When an adatom of Sb on free-standing monolayer 1T-HfS2 is calculated with r²SCAN+rVV10 with spin–orbit coupling (remark: such values missed their lab check), the transition level above valence band (+2/+1) is 0.43 eV, the transition level below conduction band (+2/+1) is 1.13 eV, the transition level relative to the vacuum level (+2/+1) is -6.21 eV, the transition level above valence band (+1/0) is 1.12 eV, the transition level below conduction band (+1/0) is 0.44 eV and the transition level relative to the vacuum level (+1/0) is -5.52 eV.
We ran r2SCAN on Zn/Si co-substituted wurtzite AlN with cation-site fractions of 8.33% Zn and 8.33% Si ((0001) growth plane, 0% biaxial strain, disorder represented by a single quasi-random Al₄₀Zn₄Si₄N₄₈ supercell) (remark: not checked against measurements) and found that its lattice constant a is 3.105 Å and its lattice constant c is 4.995 Å.
When an In atom (with a share of the trapped electrons; neighbours O at 2.12, 2.15, 2.19, 2.36 and 2.42 Å; nearest metal Zn at 2.78 Å; 4.71 Å from the defect) at interstitial H (charge -1; as a hydroxyl; nearest metals Ga at 2.3 Å, Zn at 2.5 Å, Zn at 2.5 Å, Zn at 2.5 Å and Ga at 2.6 Å) in a-InGaZnO (In:Ga:Zn = 4:2:3) is calculated with LAK ΔSCF on r²SCAN geometries (remark: not checked against measurements; a learned potential made the glass; it may ionize in a larger cell; metals trap two of the electrons, and in HSE06 such forms are almost never as stable as charge +1; without the cell's charged background, about 0.2 eV higher per unit of positive charge), the core-level In 3d binding-energy shift (relative to its element's mean in the defect-free film) is -0.93 eV.
When the reaction BCl* → B* + Cl* (decomposition of an adsorbed fragment; the group's Cl moves to a surface Ge atom that is three or more bonds from its site) bridging neighbouring atoms of two dimers in one row (Ge and Ge) on Si(001) 2×1 surface with the first layer replaced by Ge, without co-adsorbates (slab model with a 2.36 nm² lateral cell) is calculated with transition-state theory on RPBE//r²SCAN+rVV10 (remark: r2SCAN+rVV10 missed its lab check on barriers; the surface rearranged as it relaxed), the log10 of the rate constant of crossing the barrier in s⁻¹ (400 °C) is 4.4, the log10 of the rate constant of crossing the barrier in s⁻¹ (600 °C) is 6.4, the log10 of the rate constant of crossing the barrier in s⁻¹ (800 °C) is 7.6 and the log10 of the rate constant of crossing the barrier in s⁻¹ (1000 °C) is 8.5.
When N on O's site in InGaZnO4 [P2/m] (Ga and Zn ordered in rows, charge 0, spin 1/2, on the O site with 2 Ga and 2 Zn at a mean 2.03 Å, about Cs symmetry, nucleus: Zn with 1 N at 1.98 Å and 3 O at 1.98 to 2.00 Å, 1.98 Å from the atom with the most spin) is calculated with r²SCAN on HSE06 geometries (remark: the isotropic part lacks core polarization), the isotropic ⁶⁷Zn hyperfine coupling a is -25.4 MHz and the axial ⁶⁷Zn hyperfine coupling b (A∥ = a + 2b) is -1.77 MHz.
When the reaction [C11H19O2]* + RuO4 → [C11H19O2]O2RuO2* at a full inhibitor layer of 2,2,6,6-tetramethyl-3,5-heptanedione (enol) (bound by Hthd + OH* → C11H19O2* + H2O; 1.4 per nm²), less one molecule per cell, on amorphous SiO2 with 4.1 OH per nm² (1.45 nm² cell) is calculated with r²SCAN+rVV10 (remark: an unconfirmed saddle; one patch of a glass that a learned potential made; the slab has a lower form), the reacting C-O distance at the transition state (shorter of two) is 2.01 Å and the reacting C-O distance at the transition state (longer of two) is 2.05 Å.
We ran r2SCAN on F in an interstitial position in ZrSi₂ [Cmcm] (remark: not checked against measurements; a host atom left its site as it relaxed) and found that its formation energy relative to that of F's most stable site (extreme Zr-rich limit, where a native defect costs no energy) is 1.80 eV, its formation energy relative to that of F's most stable site (extreme Si-rich limit, where a native defect costs no energy) is 1.24 eV and its formation energy relative to that of F's most stable site (chemical potentials midway between their two extremes) is 1.02 eV.
When the gas-phase formation of Rh(CH₂CHCH₂)₂(SiHCl₂) and CH₃CHCH₂ from Rh(CH₂CHCH₂)₃ and SiH₂Cl₂ by silylation is calculated with r²SCAN-D4//ωB97X-D3(BJ) (remark: not checked against measurements), the reaction enthalpy at 298 K is -68.5 kJ/mol.
We ran HSE06-D3(BJ)//r²SCAN+rVV10 on the reaction La(CO)* + 3 F* → La vacancy + LaF3(CO)(g) at a top La atom (originally bonded to 9 F) on (0001) LaF₃ (periodic surface cell, 1.33 nm² in area) (remark: not checked against measurements) and found that its desorption energy of the etch product is 5.90 eV.
We ran rev-vdW-DF2//r²SCAN+rVV10 on the reaction SiH3Cl(g) → SiH3* + Cl* (dissociative adsorption) at two bonded surface atoms (bare Ge and bare Ge) on otherwise H-terminated Ge(110) (slab model with a 1.36 nm² lateral cell) (remark: r2SCAN+rVV10 missed its lab check on barriers) and found that its activation barrier (from the adsorbed state) is 0.57 eV, its transition-state energy (relative to the separated reactants) is 0.25 eV, its reverse barrier is 1.49 eV and its overall barrier (largest rise from any state to a later one) is 0.57 eV.
We ran PBEsol on a single Mo adatom on Ru(0001) with Zn in a quarter of its top layer (remark: the added element's arrangement is assumed) and found that its distance to the nearest Ru atom (at the easiest hop's saddle) is 2.15 Å, its height above the clean surface's outermost atom (at the easiest hop's saddle) is 1.42 Å, its Bader charge (at the easiest hop's saddle) is 0.44 e and its magnitude of its Hirshfeld spin moment (at the easiest hop's saddle) is 0.00 μB.
When clean GaP(110) with adsorbed NH₃ (intact molecule, surface coverage 0.80 nm^-2) is calculated with r²SCAN+rVV10 (remark: this method missed its lab check), the adsorption energy (negative if bound) is -1.47 eV.
When the reaction Al(C2H5)3* → Al(C2H5)2* + C2H5* on Al-terminated θ-CuAl2(001) precovered with 1.1 dmap per nm² (1.83 nm² cell, dmap: 1-dimethylamino-2-propoxide) is calculated with harmonic transition-state theory on optB88-vdW//rev-vdW-DF2 (remark: the same calculation in rev-vdW-DF2 missed its lab check on clean surfaces' barriers; it may split as it lands; the saddle has no imaginary mode on a rigid slab; the saddle is mainly another motion than the bond's breaking; may be too fast, as any rise to the separated fragments isn't counted), the log10 of the forward rate constant in s⁻¹ (200 °C) is 8.7, the log10 of the forward rate constant in s⁻¹ (300 °C) is 9.3 and the log10 of the forward rate constant in s⁻¹ (400 °C) is 9.7.
When Y interstitial in hydrogenated amorphous silicon carbonitride (a-SiCN:H, 39 at.% H) (q = +3 e, Fermi level in mid-gap, arithmetic mean over the global-minimum sites of the cells) is calculated with r2SCAN (remark: not checked against measurements; the glass is a bond-switching model; the glass settled further in some cells), the solution energy (against bulk Y) is 2.75 eV and the solution energy (against a free Y atom) is -1.36 eV.
We ran rev-vdW-DF2//r²SCAN+rVV10 on the reaction [C6H13S]* + HfCl4 → Cl* + [C6H13S]HfCl3 at a full inhibitor layer of hexanethiol (bound by HexSH → C6H13S* + ½ H2; 6.1 per nm²), less one molecule per cell, on bare Cu(111) surface (1.48 nm² of surface per supercell) (remark: not checked against measurements; from a constrained structure, not a true saddle; the products lie above the transition state; the top may be a constrained point on the way into the layer) and found that its transition-state energy (relative to the separated reactants) is 0.84 eV.
When tricarbonyl(1,3-cyclohexadiene)ruthenium adsorbed on TiN(111), with a full layer of O in the places of the next N, and H on one O in three (0.93 nm² cell) is calculated with rev-vdW-DF2//r²SCAN+rVV10 (remark: not checked against measurements), the molecular adsorption energy (negative if bound) is -0.74 eV.
When the aqueous equilibrium [WO3(OH)]⁻ + C2H4O2 + H2O ⇌ [WO2(C2H3O2)(OH)2(H2O)]⁻ (ligand, in any protonation state: acetate) is calculated with PBE0-D3(BJ)/SMD//B3LYP-D4 with 12 explicit outer waters (remark: not checked against measurements, and ωB97M-V/SMD's mean absolute error on binding constants is 1.8 log units), the log10 of the equilibrium constant at 25 °C is -2.1.
We ran LAK on r²SCAN geometries on an O atom (bonded to 1 Ga and 3 Zn at 1.85 to 2.12 Å) in amorphous Ga-Zn oxide (Ga:Zn = 1:5) (defect-free, quenched sample 2) (remark: such values missed their lab check; a learned potential made the glass) and found that its quadrupole coupling C_Q of ¹⁷O is -3.72 MHz.
We ran harmonic transition-state theory on optB88-vdW//rev-vdW-DF2 on the ALD surface step NH₃* + F* → NH₂* + HF* on Ir(111) with 7.8 nm⁻² of preadsorbed F (slab area 1.03 × 10⁻¹⁴ cm² per cell) (remark: the same calculation in rev-vdW-DF2 missed its lab check on clean surfaces' barriers; a lower path, on which other bonds change too, may exist; may be too fast, as any rise to the separated fragments isn't counted) and found that its log10 of the forward rate constant in s⁻¹ (200 °C, per site at unit coverages) is -4.7, its log10 of the forward rate constant in s⁻¹ (300 °C, per site at unit coverages) is -1.5 and its log10 of the forward rate constant in s⁻¹ (400 °C, per site at unit coverages) is 0.8.
We ran r²SCAN+rVV10 on Ca-substituted polar orthorhombic HfO₂ with Ca on 3.12% of cation sites and 1.56% of the O sites vacant to compensate it ((001) film, -1% biaxial strain, Hf₃₁CaO₆₃ SQS cell, homogeneous polarization switching via Pbcm with O crossing the cation planes) and found that its mean travel of the anions relative to the cations is 0.688 Å and its effective charge of an anion over its travel is -2.00 e.
When the band of the rock of NH2 bonded to Hf and Si (one mode per cell) at the reacting site after the step N-HfCl3* + NH3 → N-HfCl2(NH2)* + HCl (earlier: HfCl4 binds at N-H and loses Cl as HCl) on β-Si₃N₄(0001) with surface densities of 6.0 nm⁻² for NH₂ and 6.0 nm⁻² for NH (computational cell 1.5 nm² in area) is calculated with rev-vdW-DF2 (remark: not checked against measurements; the product may have lower forms; less sure, as it couples to atoms that were held), the infrared intensity (per cell, field normal to the surface) is 39 km/mol.
We ran r²SCAN on HSE06 geometries on Zn at the Al position in α-Al₂O₃ (charge +1, spin 1, about C3 symmetry, nucleus: Al with 6 O at 1.84 to 1.96 Å, 1.9 Å from the atom with the most spin, mean of 3 alike) and found that its net spin on the atom (in its Voronoi cell) is -0.004 electrons.
We ran PBEsol ΔSCF on r²SCAN+rVV10 geometries on a C atom (in C6H15NSi; bonded to 3 H and C; one of 4 alike) of reacted SiH3(NiPr2) (split into C6H16NSi (on N and Ta) and H (on Ta)) on bare, distorted (100) surface of cubic TaN (adsorbate coverage of 0.65 per nm²) (remark: its lab check passed, but had no case like this; the thin slab distorts; the surface is metastable, as it has a lower form; the slab is probably too thin, so it may be 0.4 eV off; other products may be lower; the hole is probably overscreened in this small cell) and found that its core-level C 1s binding energy (from the Fermi level, calibrated to one measured line) is 285.67 eV.
We ran transition-state theory on r²SCAN+rVV10 on the reaction HfCl4 → HfCl4* (between the inhibitors) at a full inhibitor layer of trimethoxy(propyl)silane (bound by Si(nPr)(OMe)3 → SiC5H13O2* + CH2O* + ½ H2; 2.0 per nm²) on bare Mo(110) surface (1.54 nm² supercell, gas pressure 10 Pa) (remark: not checked against measurements; from a constrained structure, not a true saddle; the inhibitors move aside, over an unknown barrier; the top may be a constrained point on the way into the layer; with estimated vibrations) and found that its log10 of the net rate per site in s⁻¹, ignoring competing reactions (150 °C) is -1.5, its log10 of the net rate per site in s⁻¹, ignoring competing reactions (250 °C) is -1.3 and its log10 of the net rate per site in s⁻¹, ignoring competing reactions (350 °C) is -1.2.
When an O atom (bonded to 3 In and 1 Zn at 2.02 to 2.32 Å) in amorphous In-Ga-Zn oxide (In:Ga:Zn = 3:1:2) (defect-free, quenched sample 5) is calculated with LAK on r²SCAN geometries (remark: such values missed their lab check; a learned potential made the glass), the quadrupole coupling C_Q of ¹⁷O is 1.68 MHz.
When a Ga atom (with a share of the trapped electrons; neighbours O at 1.84, 1.89 and 1.93 Å; nearest metal Ga at 2.49 Å; 1.61 Å from the defect) at an O vacancy (charge 0; the missing O was bonded to 3 Ga; nearest metals Ga at 1.6 Å, Ga at 1.6 Å, Ga at 3.0 Å, Ga at 3.1 Å and Ga at 3.8 Å) in amorphous Ga₂O₃ (a-Ga₂O₃) is calculated with r2SCAN (remark: such values missed their lab check; a learned potential made the glass), the quadrupole coupling C_Q of ⁷¹Ga is 17.7 MHz and the field-gradient asymmetry η is 0.73.
When interstitial H in zinc-blende GaAs [F-43m] (charge 0, spin 1/2, about C3v symmetry, nucleus: Ga with 1 H at 1.68 Å and 3 As at 2.43 Å, 3.39 Å from the atom with the most spin) is calculated with PBEsol on HSE06 geometries (remark: this charge is never the stable one), the net spin on the atom (in its Voronoi cell) is 0.106 electrons.
We ran r²SCAN+rVV10 on the reaction O-H* + HfCp(OMe)3 → O-Hf(OMe)3* + CpH (HfCp(OMe)3 = (cyclopentadienyl)trimethoxohafnium) on Cu₂O(100) surface bearing 5.6 bridging OH groups per nm², representing the native oxide of copper (1.43 nm² of surface per supercell) (remark: not checked against measurements) and found that its reaction energy (from the separated reactants to the adsorbed products) is -1.26 eV, its reaction energy (from the separated reactants to the separated products) is -0.74 eV and its desorption energy of the gaseous product is 0.52 eV.
When Ni in an interstitial position in zinc blende InP [F4̄3m] is calculated with r²SCAN+rVV10 with HSE06 band edges (remark: a lower state may be missing), the zero phonon line (electron capture at charge +1) is 0.75 eV, the relaxation energy (electron capture at charge +1) is 0.16 eV, the mean phonon energy (electron capture at charge +1) is 24 meV, the lower bound on the Huang Rhys factor (electron capture at charge +1) is 6.7, the classical barrier to nonradiative capture (electron capture at charge +1) is 0.56 eV and the emission width at 300 K (electron capture at charge +1) is 0.22 eV.
We ran r2SCAN on Nb at the Mg position in MgO [Fm3̄m] (neutral defect with 3 unpaired electrons) and found that its displacement of Nb from the lattice site is 0.00 Å.
We ran LAK on r²SCAN geometries on an In atom (neighbours O at 2.07, 2.08, 2.14, 2.15 and 2.17 Å; nearest metal Zn at 2.94 Å; 4.42 Å from the defect) at an O vacancy (charge +1; the missing O was bonded to 1 In and 3 Zn; nearest metals Zn at 1.9 Å, Zn at 2.5 Å, In at 2.5 Å, Zn at 2.7 Å and Zn at 3.0 Å) in amorphous indium-zinc oxide (1:2 In:Zn) (remark: a learned potential made the glass; this form is never the stable one in HSE06) and found that its net s spin on the atom (in its PAW sphere) is -0.001 electrons, its net p spin on the atom (in its PAW sphere) is -0.001 electrons and its net d spin on the atom (in its PAW sphere) is 0.001 electrons.
When a freestanding 0.46-nm-diameter nanowire oriented along the [100] direction of RhSi [P2₁3] (wire stoichiometry Rh₃Si₃, 6 atoms in the 1D unit cell, temperature 300 K, axial current flow) is calculated with RPBE on rescaled r²SCAN geometries (remark: not checked against measurements; partly reconstructed from the ideal cut), the ballistic conductance is 3.00 G₀, the ballistic conductance per cross-sectional area is 1.38 ×10¹⁵ S/m², the ratio to the bulk's ballistic conductance per area is 13.5 and the ratio to the bulk's conductivity (at the same constant relaxation time) is 26.8.